Relaxed structures from a DFT study of interstitial N near the interface of Si4O5N2 on Si(001)

They can include metastable forms and reference structures, such as a clean host or a free molecule. Learned potentials proposed many of the starting structures, and made any amorphous part.

A periodic cell (H12N45O108Si308, net moment 1 μB), relaxed in HSE06:
473
Lattice="11.5491 11.5491 0 -11.5491 11.5491 0 -0.5436 -0.5228 28.8671" pbc="T T T"
O -0.614 7.281 0.137
O -0.639 18.817 0.169
O 0.38 11.308 0.339
O 3.299 11.272 0.36
O -8.335 11.286 0.522
Si -1.261 11.398 0.531
Si -2.14 3.797 0.552
O 5.212 6.018 0.575
O -11.152 11.235 0.604
Si 10.292 11.375 0.619
Si -2.265 15.358 0.56
O 5.162 17.574 0.629
Si -6.987 7.525 0.692
Si 4.549 7.489 0.666
Si 4.942 11.235 0.653
Si -6.665 11.252 0.68
Si -9.754 12.101 0.718
Si -6.531 14.866 0.688
Si 2.219 15.06 0.663
Si 5.226 14.849 0.843
Si -2.047 7.427 0.994
Si -2.084 18.964 1.002
Si 2.262 19.094 1.046
Si 2.251 7.313 1.066
Si 1.836 11.254 1.142
N 1.755 3.634 1.553
O 5.511 8.055 1.85
Si -2.007 13.322 1.827
O -6.023 8.071 1.883
Si 9.552 13.322 1.869
Si 9.519 9.531 2.005
Si -2 9.55 1.977
Si -6.128 16.736 2.013
Si 1.796 17.024 2.044
Si 5.477 13.008 2.143
Si -6.156 13.077 2.084
Si 5.47 16.787 2.075
Si -2.153 5.489 2.213
Si 1.834 13.308 2.234
Si -2.185 17.031 2.225
Si 1.748 5.271 2.255
Si 1.799 9.266 2.348
Si 5.51 9.637 2.309
Si -6.031 9.662 2.32
Si 1.804 20.874 2.447
Si 1.738 2.092 2.466
Si -4.027 13.281 3.233
Si 7.565 13.255 3.287
Si -4.141 5.586 3.42
Si -3.94 9.633 3.399
Si 7.586 9.614 3.419
Si -0.203 13.391 3.413
Si -4.19 17.108 3.406
Si -0.157 17.084 3.431
Si -0.289 1.838 3.549
Si -0.211 5.539 3.535
Si -0.209 9.421 3.521
Si 3.639 17.105 3.528
Si -0.229 20.992 3.533
Si 3.669 5.544 3.574
Si 3.687 13.264 3.638
Si 3.651 9.531 3.735
Si -7.865 13.312 3.682
Si -7.877 9.582 3.758
Si -4.053 7.593 4.714
Si 7.473 7.567 4.71
Si -4.067 15.178 4.746
Si -0.192 11.428 4.777
Si 11.336 11.408 4.841
Si -3.999 11.487 4.798
Si 7.565 11.459 4.832
Si 7.486 15.187 4.754
Si -0.202 19.026 4.818
Si -0.218 7.497 4.864
Si 3.687 7.508 4.909
Si -0.18 15.233 4.865
Si 3.686 15.225 4.927
Si 3.68 19.065 4.883
Si -0.237 3.692 4.967
Si 3.619 11.425 5.041
Si -7.824 15.239 4.997
Si -7.931 11.46 5.066
Si -2.16 19.054 6.137
Si -2.189 3.691 6.239
Si -5.919 7.542 6.187
Si -2.167 7.529 6.171
Si 1.722 7.523 6.214
Si 5.632 7.54 6.208
Si -5.907 11.418 6.223
Si -2.094 11.438 6.172
Si 5.634 11.404 6.221
Si 9.445 11.414 6.226
Si -2.144 15.231 6.165
Si 1.734 15.223 6.244
Si 5.629 15.211 6.225
Si 1.721 19.073 6.194
Si 1.734 3.679 6.273
Si -9.895 11.427 6.281
Si 1.654 11.426 6.254
Si -5.885 15.211 6.27
Si 9.422 9.448 7.524
Si -2.127 9.486 7.515
Si 1.699 9.472 7.544
Si -2.14 17.16 7.546
Si 1.7 21.011 7.547
Si 1.712 1.773 7.638
Si -2.158 5.632 7.582
Si 1.733 5.623 7.608
Si -5.941 9.472 7.551
Si 5.609 9.47 7.564
Si -5.925 13.294 7.616
Si -2.103 13.325 7.569
Si 1.714 13.319 7.615
Si 5.61 13.299 7.593
Si 9.427 13.316 7.605
Si -5.903 17.171 7.585
Si 1.735 17.169 7.584
Si 5.634 17.167 7.561
Si -0.21 5.63 8.945
Si 3.69 5.628 8.935
Si -7.906 9.487 8.873
Si -4.026 9.49 8.916
Si -0.206 9.487 8.902
Si 3.639 9.491 8.877
Si 7.525 9.476 8.925
Si -7.877 13.292 8.934
Si 3.668 13.293 8.923
Si -0.205 17.173 8.927
Si 3.687 17.175 8.921
Si -0.205 21.025 8.906
Si -0.201 1.771 8.975
Si -4.042 5.63 8.973
Si -4.013 13.292 8.953
Si -0.195 13.319 8.957
Si 7.509 13.289 8.961
Si -4.015 17.174 8.967
Si -0.185 -0.172 10.318
Si -4.042 3.673 10.281
Si -0.185 3.691 10.304
Si -7.897 7.591 10.256
Si -4.033 7.586 10.29
Si -0.184 7.591 10.276
Si 3.652 7.596 10.262
Si 7.526 7.576 10.296
Si -7.896 11.37 10.29
Si -4.03 11.381 10.332
Si -0.181 11.384 10.314
Si 3.653 11.375 10.289
Si 7.511 11.375 10.335
Si -7.871 15.218 10.269
Si -4.03 15.22 10.278
Si -0.18 15.238 10.291
Si 3.678 15.218 10.26
Si -0.183 19.13 10.273
Si -2.124 3.642 11.618
Si 1.764 3.657 11.638
Si -2.096 7.61 11.628
Si -5.978 7.662 11.613
Si 5.574 7.661 11.614
Si -5.954 15.228 11.627
Si -2.113 15.19 11.614
Si 1.765 15.203 11.631
Si 5.588 15.228 11.631
Si -2.089 19.158 11.633
Si 1.738 7.563 11.656
Si -9.794 11.373 11.687
Si -5.99 11.386 11.666
Si -2.096 11.39 11.686
Si 1.757 11.375 11.687
Si 5.555 11.382 11.671
Si 9.448 11.39 11.688
Si 1.738 19.107 11.651
Si -2.073 5.616 12.834
Si -6.016 5.693 12.839
Si 5.532 5.691 12.837
Si -2.067 17.162 12.835
Si 1.752 5.589 12.959
Si -5.988 13.307 13.016
Si 5.559 13.305 13.019
Si 1.755 17.135 12.953
Si -2.112 1.761 13.054
Si 1.742 1.754 13.056
Si -9.756 9.458 13.078
Si -5.94 9.523 13.113
Si -2.103 9.492 13.076
Si 1.799 9.462 13.083
Si 5.611 9.521 13.119
Si 9.444 9.494 13.082
Si -2.104 13.31 13.051
Si 1.745 13.302 13.056
Si -4.038 5.777 14.028
Si -4.038 17.329 14.021
Si -0.218 5.445 14.24
Si -0.21 16.99 14.237
Si 3.695 5.672 14.299
Si 3.693 17.22 14.297
Si -0.188 1.715 14.432
Si -0.155 9.422 14.399
Si -4.066 13.278 14.371
Si -0.183 13.259 14.435
Si 7.477 13.274 14.38
Si -7.879 13.362 14.429
Si 3.67 13.361 14.433
Si -0.157 20.973 14.402
Si -7.845 9.455 14.519
Si 3.709 9.459 14.53
Si -3.995 9.624 14.508
Si 7.553 9.628 14.52
Si -4.224 3.864 15.273
Si -4.218 15.419 15.266
Si -0.125 7.365 15.526
Si -0.122 18.911 15.521
Si -4.019 7.544 15.576
Si 7.531 7.541 15.576
Si 3.607 3.811 15.736
Si 3.606 15.36 15.735
Si -0.272 3.623 15.819
Si -11.741 11.327 15.804
Si -0.183 11.317 15.807
Si -7.822 11.446 15.801
Si 3.735 11.453 15.816
Si -0.259 15.169 15.819
Si -7.81 7.467 15.858
Si 3.744 7.467 15.863
Si -3.922 11.537 16.039
Si 7.619 11.543 16.061
Si -2.489 3.866 16.737
Si -2.475 15.418 16.722
Si -2.066 7.081 16.767
Si -5.924 15.997 16.78
Si 5.619 15.997 16.782
Si -2.062 18.623 16.76
Si -5.766 6.798 16.935
Si 5.79 6.796 16.944
Si 1.695 6.88 16.911
Si 1.693 18.423 16.912
Si 1.695 4.379 17.042
Si -9.806 11.747 17.006
Si 1.749 11.747 17.017
H -9.819 13.247 16.998
H 1.725 13.246 17.002
Si 1.704 15.922 17.055
Si -5.967 11.507 17.277
Si 5.576 11.519 17.316
N -2.268 5.431 17.407
N -2.254 16.975 17.412
Si -1.868 11.515 17.471
Si 9.68 11.529 17.481
O -3.243 14.296 17.722
O -3.256 2.761 17.758
O 1.404 7.847 18.214
O -6.173 10.122 18.19
O 5.358 10.125 18.212
O 1.394 19.388 18.215
O -5.493 15.5 18.32
O 6.035 15.504 18.327
N -1.794 7.635 18.406
O -2.084 10.234 18.444
O 9.486 10.237 18.44
N -5.9 12.907 18.367
N 5.649 12.902 18.43
N -1.786 19.187 18.391
O 1.961 3.718 18.527
O -5.262 6.983 18.491
O 6.303 6.977 18.498
O -1.304 12.665 18.531
O 1.987 15.263 18.541
O -1.32 1.124 18.556
Si -4.637 14.142 18.558
Si 6.899 14.157 18.598
Si -1.865 6.011 18.943
Si -1.844 17.568 18.942
Si -9.704 11.506 19.338
O -0.432 5.45 19.448
Si -2.165 8.943 19.413
Si 1.851 11.51 19.353
Si -2.154 20.491 19.4
O -8.116 8.679 19.542
Si -7.112 9.955 19.528
O -0.412 17.015 19.461
O 3.425 8.68 19.579
Si 4.434 9.954 19.561
N -7.985 11.458 19.564
N 3.564 11.458 19.617
Si 1.818 8.382 19.674
Si -7.006 12.884 19.724
Si 1.829 19.928 19.667
Si 4.545 12.881 19.795
N 1.046 1.493 19.94
Si -4.418 7.07 19.875
N 1.05 13.048 19.942
Si -4.398 18.631 19.879
Si 1.917 3.048 20.005
N -3.748 8.668 20.014
N 7.809 8.687 20
N -10.344 9.994 20.032
N 1.193 9.999 20.032
Si -0.675 12.877 20.032
O -4.115 13.84 20.048
Si 1.93 14.598 20.023
Si -0.676 1.316 20.055
N -3.081 5.925 20.12
O 7.408 13.888 20.101
N -3.047 17.503 20.131
N -8.062 14.079 20.518
N 3.488 14.081 20.573
O 1.354 7.111 20.659
O -1.168 9.04 20.741
O 1.38 18.662 20.664
O -1.155 20.565 20.727
Si 0.436 5.717 20.797
O -6.134 9.726 20.793
O 5.43 9.726 20.812
O -3.971 11.241 20.824
O 7.568 11.273 20.798
Si 0.46 17.27 20.809
O 1.318 4.308 20.949
H -5.421 6.85 20.92
H 6.157 6.86 20.931
O -0.93 11.548 20.901
O 10.629 11.525 20.91
O -1.394 14.046 20.904
O -1.377 2.471 20.959
O 1.335 15.86 20.959
Si -4.534 9.745 21.069
Si 7.035 9.769 21.06
Si -0.089 10.201 21.163
Si -4.491 12.737 21.191
Si 7.058 12.757 21.23
Si -0.082 21.724 21.162
N -6.171 12.712 21.258
N 5.378 12.726 21.338
Si -2.548 5.655 21.726
Si -2.511 17.229 21.736
N -0.817 5.917 22
H -8.644 12.067 22.022
Si -7.652 13.145 21.997
N -0.772 17.452 22.031
H 2.915 12.082 22.092
Si 3.894 13.171 22.076
O -2.895 4.16 22.231
O -2.896 15.734 22.213
Si -2.282 2.672 22.315
Si -2.302 14.237 22.258
O -3.579 13.242 22.423
O 7.994 13.218 22.462
O -3.479 6.691 22.557
O -4.252 9.265 22.601
O 7.362 9.307 22.59
O 0.565 10.388 22.648
O -3.428 18.277 22.567
O -10.996 10.325 22.655
Si -4.337 7.819 23.324
Si 7.261 7.864 23.319
O -5.923 7.44 23.39
O 5.669 7.512 23.362
O -7.515 13.543 23.563
O -1.417 14 23.578
O -1.41 2.462 23.652
H 1.259 4.843 23.653
Si -0.609 6.238 23.68
O 3.988 13.59 23.65
H 1.296 16.312 23.732
Si -0.557 17.737 23.721
O -0.784 7.815 24.048
Si -10.529 10.872 24.134
Si 1.013 10.918 24.14
O -0.729 19.316 24.09
N 0.857 5.565 24.233
H -4.464 4.391 24.341
O 3.259 8.152 24.328
O -9.018 11.465 24.292
H -4.401 15.965 24.291
N 0.879 17.018 24.322
O -1.9 5.587 24.433
O -8.317 8.087 24.371
O 2.514 11.519 24.367
O -1.872 17.114 24.449
O 0.066 0.541 24.577
O 0.035 12.112 24.593
Si -6.838 7.514 24.721
Si 4.736 7.57 24.681
Si -7.937 12.56 24.821
N -3.732 7.763 24.928
Si 3.609 12.594 24.922
Si -1.076 13.219 24.946
N -3.694 19.344 24.926
Si -1.001 1.67 25.003
N 0.882 9.516 25.109
N -4.394 16.558 25.106
N 0.896 21.04 25.136
N -4.424 4.963 25.17
Si -3.159 6.107 25.31
O 4.647 6.071 25.325
Si -0.643 8.793 25.34
Si -3.129 17.683 25.297
O -6.925 6.028 25.398
O -6.656 11.78 25.425
O 4.926 11.805 25.446
Si -0.624 20.312 25.372
Si 2.214 8.552 25.524
O -1.773 9.935 25.467
O 9.809 9.917 25.5
Si -9.351 8.493 25.57
O -2.345 12.476 25.628
O 9.297 12.479 25.723
Si 1.359 5.615 25.876
N -6.18 8.62 25.866
N 5.396 8.639 25.859
O -8.503 13.564 25.943
O -0.383 2.744 26.034
O -0.53 14.318 25.984
Si 1.361 17.086 25.98
Si -4.498 8.836 26.06
Si 7.08 8.856 26.065
N -4.297 10.559 26.074
N 7.309 10.577 26.094
O 3.073 13.517 26.134
Si -5.762 16.737 26.097
O 2.511 4.522 26.178
Si -5.788 5.148 26.182
O 1.833 7.125 26.186
O 1.816 18.614 26.236
Si -2.665 11.029 26.279
Si 8.947 11.021 26.334
O 2.499 16.018 26.413
O 2.972 9.422 26.64
O -0.649 7.934 26.703
O -8.607 9.361 26.698
Si -5.661 11.46 26.683
Si 5.935 11.466 26.692
N -6.389 15.25 26.671
O -0.63 19.454 26.737
Si -8.08 14.905 26.772
N 5.136 15.229 26.821
N 0.035 5.296 26.937
N -2.657 6.164 26.93
N -2.657 17.723 26.927
Si 3.439 14.842 27.027
N 0.01 16.786 27.016
Si -7.112 9.093 27.216
Si 4.444 9.105 27.2
O 6.471 12.844 27.344
O -5.123 12.852 27.307
Si -0.185 3.641 27.381
O -5.225 6.024 27.438
Si -1.066 6.526 27.395
Si -0.397 15.147 27.357
O -5.232 17.596 27.378
Si -1.072 18.053 27.432
O -4.082 8.375 27.566
O 7.473 8.382 27.573
Si -3.892 6.792 27.948
N 5.1 10.53 27.916
N -6.515 10.55 27.924
O -2.333 11.023 27.869
O 9.307 10.975 27.922
Si -5.515 14.324 27.898
Si -3.903 18.342 27.934
Si 6.137 14.32 27.953
O 0.72 14.38 28.225
O -7.179 7.888 28.27
O 4.285 7.9 28.253
O -1.691 15.106 28.294
O -3.99 3.394 28.429
O -1.444 3.481 28.394
O -10.4 12.716 28.419
N -8.424 14.601 28.433
O -4.165 14.96 28.519
H 1.221 7.037 28.567
H 1.202 18.821 28.559
Si 1.465 2.755 28.734
N 3.218 14.525 28.738

A periodic cell (H12N45O108Si308, charge -1), relaxed in HSE06:
473
Lattice="11.5491 11.5491 0 -11.5491 11.5491 0 -0.5436 -0.5228 28.8671" pbc="T T T"
O -0.62 7.265 0.149
O -0.634 18.821 0.166
O -11.155 11.283 0.334
Si 2.113 3.323 0.398
O -8.246 11.247 0.354
O 3.296 11.345 0.365
O 0.397 11.381 0.352
Si -1.244 11.422 0.546
Si 10.309 11.409 0.518
Si -2.175 3.809 0.566
O 5.034 6.046 0.615
Si -6.606 11.236 0.636
Si 4.937 11.254 0.645
Si -2.254 15.376 0.576
O 5.164 17.577 0.622
Si -6.969 7.533 0.686
Si 4.532 7.58 0.696
Si 2.209 15.134 0.67
Si -6.422 14.827 0.789
Si 5.198 14.846 0.845
N 1.439 4.657 1.029
Si -2.046 7.436 1
Si -2.077 18.988 1.004
Si 2.28 19.118 1.047
Si 2.255 7.754 1.118
Si -9.703 11.28 1.158
Si 1.846 11.417 1.171
Si -1.986 13.343 1.843
Si 9.586 13.331 1.837
O -5.993 8.072 1.871
O 5.564 8.079 1.859
Si -1.978 9.569 1.984
Si 9.551 9.572 1.971
Si -6.192 16.779 2.038
Si 1.79 17.074 2.047
Si -6.07 13.019 2.12
Si 5.492 13.014 2.149
Si 5.474 16.792 2.068
Si -2.131 5.513 2.233
Si 1.667 5.776 2.193
Si -9.696 13.324 2.171
Si -2.199 17.061 2.232
Si -6.007 9.664 2.308
Si 5.534 9.666 2.309
Si 1.848 13.433 2.262
Si 1.817 20.926 2.417
Si 1.821 9.549 2.48
Si -3.979 13.277 3.267
Si 7.596 13.272 3.272
Si -0.152 1.885 3.395
Si -4.133 5.604 3.412
Si -3.924 9.651 3.404
Si 7.617 9.652 3.403
Si -0.193 13.437 3.434
Si -4.217 17.148 3.393
Si -0.167 17.119 3.435
Si 3.646 17.12 3.525
Si -0.217 21.016 3.534
Si 3.595 5.61 3.562
Si -0.212 5.689 3.577
Si -0.222 9.494 3.571
Si -7.865 13.286 3.602
Si 3.71 13.29 3.651
Si -7.856 9.575 3.759
Si 3.712 9.596 3.793
Si -4.047 7.611 4.717
Si 7.479 7.601 4.702
Si -4.07 15.209 4.733
Si 7.507 15.204 4.741
Si -3.971 11.492 4.824
Si -0.198 11.487 4.814
Si 7.587 11.489 4.827
Si 11.369 11.481 4.781
Si -0.207 19.057 4.823
Si -0.166 3.733 4.863
Si 3.686 3.697 4.91
Si 3.699 7.543 4.923
Si -0.246 7.586 4.934
Si 3.704 15.249 4.934
Si -0.18 15.275 4.878
Si 3.696 19.073 4.891
Si -7.911 11.476 5.046
Si 3.657 11.478 5.089
Si -2.16 19.085 6.137
Si -2.126 3.704 6.168
Si 1.744 3.695 6.244
Si -5.909 7.562 6.192
Si -2.187 7.583 6.212
Si 1.731 7.566 6.228
Si 5.642 7.579 6.212
Si -5.898 11.438 6.221
Si 5.673 11.448 6.245
Si -2.087 11.472 6.213
Si 9.484 11.457 6.193
Si -5.922 15.224 6.213
Si 1.745 15.247 6.246
Si 5.654 15.235 6.224
Si -2.152 15.266 6.166
Si 1.727 19.094 6.192
Si -9.882 11.449 6.253
Si 1.668 11.454 6.269
Si 9.44 9.489 7.505
Si -2.139 17.19 7.546
Si 1.706 21.038 7.533
Si 1.72 1.792 7.616
Si -5.898 5.637 7.561
Si -2.133 5.637 7.552
Si 1.744 5.639 7.588
Si -5.936 9.495 7.553
Si -2.133 9.524 7.555
Si 1.709 9.503 7.563
Si 5.625 9.503 7.571
Si -5.927 13.326 7.596
Si 1.721 13.347 7.625
Si 5.633 13.336 7.609
Si -2.109 13.367 7.584
Si 9.45 13.352 7.58
Si -5.908 17.181 7.553
Si 1.743 17.191 7.584
Si -0.196 5.644 8.931
Si 3.696 5.644 8.92
Si -7.904 9.507 8.867
Si -4.034 9.52 8.937
Si -0.199 9.508 8.918
Si 3.653 9.517 8.884
Si 7.545 9.508 8.919
Si -7.874 13.312 8.921
Si 3.68 13.317 8.927
Si -0.2 17.192 8.925
Si 3.698 17.193 8.917
Si -0.196 21.046 8.897
Si -0.187 1.789 8.961
Si -4.016 5.639 8.959
Si -4.024 13.324 8.954
Si -0.192 13.345 8.963
Si 7.539 13.322 8.957
Si -4.024 17.189 8.95
Si -7.889 7.608 10.25
Si -0.179 -0.153 10.31
Si -4.027 3.695 10.285
Si -0.175 3.707 10.295
Si -4.021 7.596 10.283
Si -0.177 7.601 10.273
Si 3.658 7.61 10.255
Si 7.528 7.594 10.278
Si -7.892 11.391 10.283
Si -4.038 11.413 10.34
Si -0.18 11.407 10.321
Si 3.661 11.399 10.293
Si 7.526 11.403 10.329
Si -7.866 15.236 10.26
Si -4.033 15.246 10.28
Si 3.684 15.24 10.263
Si -0.177 15.26 10.296
Si -0.177 19.149 10.266
Si -2.11 3.656 11.618
Si 1.771 3.669 11.633
Si -2.088 7.62 11.626
Si -5.97 7.671 11.607
Si 5.58 7.674 11.605
Si -5.955 15.245 11.629
Si -2.114 15.206 11.615
Si 1.769 15.219 11.634
Si 5.596 15.244 11.63
Si 1.745 19.118 11.643
Si -2.089 19.166 11.621
Si 1.744 7.572 11.652
Si -9.789 11.386 11.681
Si -5.995 11.404 11.671
Si -2.098 11.409 11.688
Si 1.761 11.392 11.689
Si 5.566 11.401 11.667
Si 9.457 11.404 11.685
Si -2.066 5.627 12.836
Si -6.013 5.706 12.841
Si 5.536 5.708 12.837
Si -2.067 17.176 12.835
Si 1.756 5.598 12.957
Si -5.99 13.322 13.02
Si 5.563 13.32 13.018
Si 1.756 17.15 12.955
Si -2.105 1.772 13.052
Si 1.745 1.764 13.052
Si -9.748 9.466 13.069
Si -5.936 9.532 13.109
Si -2.102 9.504 13.073
Si 1.799 9.472 13.078
Si 5.613 9.532 13.11
Si 9.445 9.5 13.07
Si -2.107 13.325 13.055
Si 1.745 13.316 13.058
Si -4.033 5.785 14.028
Si -4.035 17.335 14.025
Si -0.213 5.449 14.241
Si -0.211 16.998 14.24
Si 3.697 5.682 14.299
Si 3.694 17.231 14.299
Si -0.184 1.716 14.431
Si -0.155 9.428 14.396
Si -4.069 13.284 14.376
Si -0.185 13.267 14.436
Si 7.481 13.284 14.374
Si -7.88 13.37 14.432
Si 3.671 13.37 14.432
Si -0.152 20.967 14.384
Si -7.841 9.46 14.517
Si 3.71 9.464 14.522
Si -3.993 9.629 14.508
Si 7.553 9.629 14.51
Si -4.222 3.872 15.273
Si -4.221 15.422 15.27
Si -0.125 7.37 15.523
Si -0.123 18.917 15.525
Si -4.016 7.549 15.579
Si 7.531 7.548 15.579
Si 3.606 3.818 15.734
Si 3.602 15.367 15.734
Si -0.271 3.622 15.822
Si -11.737 11.311 15.786
Si -0.191 11.323 15.805
Si -7.823 11.451 15.802
Si 3.726 11.455 15.808
Si -0.265 15.175 15.822
Si -7.809 7.475 15.865
Si 3.741 7.474 15.864
Si -3.929 11.538 16.046
Si 7.611 11.542 16.045
Si -2.489 3.865 16.739
Si -2.482 15.418 16.73
Si -2.063 7.08 16.769
Si -5.928 15.997 16.783
Si 5.615 16.002 16.777
Si -2.064 18.629 16.767
Si -5.761 6.801 16.939
Si 5.786 6.797 16.941
Si 1.691 6.882 16.913
Si 1.692 18.429 16.917
Si 1.696 4.38 17.045
Si -9.811 11.736 17.004
Si 1.74 11.742 17.015
H -9.833 13.235 16.998
H 1.722 13.241 17.013
Si 1.699 15.926 17.055
Si -5.975 11.505 17.289
Si 5.566 11.515 17.304
N -2.258 5.429 17.41
Si 9.672 11.5 17.444
N -2.258 16.978 17.412
Si -1.876 11.51 17.475
O -3.248 14.302 17.739
O -3.264 2.758 17.756
O 1.386 7.84 18.219
O -6.185 10.114 18.195
O 5.354 10.121 18.204
O 1.387 19.386 18.223
O -5.503 15.494 18.324
O 6.026 15.501 18.321
N -1.786 7.634 18.406
O -2.085 10.227 18.446
O 9.455 10.229 18.43
N -5.904 12.898 18.388
N 5.629 12.9 18.415
N -1.791 19.185 18.403
O -1.299 1.103 18.49
O 1.977 3.716 18.527
O -5.248 6.971 18.494
O 6.296 6.97 18.496
O -1.317 12.655 18.543
O 1.975 15.261 18.54
Si -4.645 14.139 18.573
Si 6.883 14.149 18.584
Si -1.848 6.01 18.944
Si -1.853 17.563 18.946
Si -9.705 11.498 19.339
Si -2.163 8.936 19.416
Si 1.838 11.498 19.352
Si -2.171 20.492 19.405
O -0.416 5.454 19.454
Si -7.118 9.945 19.538
Si 4.423 9.946 19.546
O -0.422 17.007 19.462
O -8.129 8.672 19.556
O 3.417 8.671 19.556
N -7.989 11.448 19.577
N 3.551 11.448 19.603
Si 1.812 8.372 19.677
Si -7.01 12.873 19.748
Si 1.815 19.924 19.679
Si 4.526 12.873 19.784
N 1.045 1.491 19.919
Si -4.404 7.058 19.88
N 1.04 13.038 19.94
Si -4.408 18.614 19.88
Si -0.681 1.317 19.993
Si 1.922 3.041 20.003
N -3.747 8.661 20.015
N 7.796 8.669 20.008
N -10.355 9.992 20.04
N 1.19 9.988 20.044
Si -0.683 12.861 20.042
Si 1.915 14.591 20.02
N -3.059 5.923 20.123
O -4.129 13.835 20.066
O 7.38 13.862 20.085
N -3.061 17.48 20.128
N -8.065 14.068 20.534
N 3.471 14.071 20.567
O 1.363 7.102 20.666
O -1.169 9.027 20.746
O 1.36 18.656 20.672
O -1.175 20.586 20.733
O -1.432 2.49 20.823
Si 0.448 5.705 20.81
O -6.135 9.71 20.797
O 5.406 9.706 20.803
O -3.982 11.231 20.829
O 7.544 11.244 20.806
Si 0.443 17.261 20.816
O 1.327 4.296 20.948
H -5.408 6.83 20.921
H 6.14 6.84 20.926
O -0.926 11.533 20.917
O 10.616 11.544 20.875
O -1.4 14.028 20.914
O 1.32 15.85 20.959
Si -4.535 9.731 21.076
Si 7.008 9.74 21.068
Si -0.089 10.183 21.182
Si -4.5 12.725 21.208
Si 7.027 12.732 21.214
Si -0.098 21.746 21.163
N -6.179 12.702 21.286
N 5.351 12.704 21.328
Si -2.525 5.643 21.73
Si -2.532 17.201 21.737
N -0.792 5.881 22.022
H -8.653 12.061 22.035
Si -7.663 13.14 22.025
N -0.796 17.432 22.032
H 2.886 12.063 22.081
Si 3.867 13.151 22.069
Si -2.298 2.648 22.21
O -2.891 4.144 22.207
O -2.904 15.705 22.218
Si -2.301 14.213 22.274
O -3.578 13.217 22.438
O 7.97 13.215 22.426
O -3.461 6.679 22.549
O -4.247 9.245 22.605
O 7.307 9.262 22.596
O -3.463 18.241 22.558
O -11.026 10.368 22.658
O 0.557 10.352 22.67
Si -4.323 7.794 23.326
Si 7.219 7.815 23.323
O -5.909 7.409 23.378
O 5.632 7.436 23.376
O -1.349 2.331 23.456
O -7.546 13.543 23.592
O 3.952 13.575 23.64
O -1.405 13.967 23.586
H 1.234 4.729 23.734
Si -0.585 6.173 23.715
H 1.257 16.278 23.732
Si -0.59 17.711 23.726
O -0.759 7.756 24.06
Si -10.532 10.877 24.149
O -0.748 19.29 24.088
Si 1.014 10.868 24.171
H -4.465 4.356 24.349
N 0.865 5.481 24.299
O -8.308 8.064 24.346
O -9.012 11.448 24.304
N 0.852 16.996 24.315
O -1.906 5.541 24.432
O 3.23 8.078 24.358
O 2.512 11.484 24.379
H -4.463 15.924 24.351
O -1.912 17.089 24.448
O 0.082 0.54 24.643
O 0.047 12.078 24.617
Si -6.83 7.492 24.706
Si 4.713 7.511 24.707
Si -1.067 1.645 24.889
N -3.716 7.731 24.926
Si -7.934 12.542 24.856
Si 3.59 12.583 24.922
N -3.725 19.303 24.923
Si -1.064 13.19 24.959
N 0.885 9.461 25.134
N 0.893 21.018 25.112
N -4.429 4.939 25.172
N -4.431 16.507 25.173
Si -3.153 6.069 25.321
Si -3.165 17.645 25.317
O -6.928 6.009 25.388
O 4.626 6.03 25.386
Si -0.635 8.724 25.362
O -6.622 11.763 25.399
O 4.92 11.815 25.434
Si -0.629 20.295 25.361
Si -9.344 8.481 25.542
O -1.751 9.879 25.503
O 9.793 9.89 25.471
Si 2.198 8.471 25.567
O -2.328 12.436 25.631
O 9.217 12.435 25.563
O -0.66 2.863 25.835
N -6.165 8.598 25.843
N 5.374 8.625 25.839
Si 1.357 5.515 25.962
Si -4.483 8.812 26.049
Si 7.054 8.833 26.049
O -8.487 13.484 26.027
O -0.539 14.3 25.997
Si 1.349 17.08 25.969
N -4.27 10.534 26.052
N 7.274 10.552 26.054
O 3.056 13.509 26.135
Si -5.793 5.134 26.182
O 1.827 7.042 26.234
Si -5.803 16.685 26.178
O 1.812 18.607 26.213
O 2.503 4.434 26.317
Si -2.643 10.991 26.29
Si 8.909 11.01 26.26
O 2.484 16.01 26.397
O -0.634 7.834 26.699
O -8.586 9.351 26.656
O 2.954 9.358 26.674
Si -5.626 11.446 26.659
Si 5.928 11.468 26.677
O -0.637 19.448 26.731
N -6.436 15.208 26.773
N 5.119 15.22 26.82
N -2.656 6.121 26.941
Si -8.133 14.792 26.942
N -2.671 17.716 26.938
N 0.028 5.176 27.001
Si 3.422 14.839 27.025
N 0.001 16.786 27.006
Si -7.096 9.084 27.19
Si 4.449 9.098 27.196
Si -0.356 3.505 27.292
O -5.096 12.833 27.304
O 6.477 12.846 27.329
O -5.227 6.022 27.427
Si -1.055 6.435 27.426
Si -0.398 15.148 27.361
O -5.241 17.555 27.442
Si -1.082 18.05 27.43
O -4.067 8.357 27.555
O 7.45 8.37 27.558
O 0.759 2.482 27.864
Si -3.886 6.775 27.948
N -6.458 10.523 27.89
N 5.085 10.542 27.9
O -2.326 11.009 27.882
O 9.238 11.031 27.851
Si -5.489 14.291 27.936
Si 6.102 14.307 27.963
Si -3.915 18.338 27.95
O 4.383 7.895 28.249
O 0.722 14.392 28.23
O -1.618 3.443 28.274
O -7.178 7.885 28.252
O -1.669 15.129 28.324
O -4.088 3.424 28.529
O -4.123 14.951 28.496
H 1.165 7.444 28.633
N -8.367 14.399 28.615
H 1.216 18.84 28.559
N 3.199 14.549 28.74
